Calculated properties

Within r2SCAN+rVV10, Cs2NbI4F2 in I4/mmm is found to have a modulus of the Nb atomic spin moment with SO coupling of 0.39 μB.